PdRuMgSb (P4/nmm) by r2SCAN -> volume 16.2 Å³/atom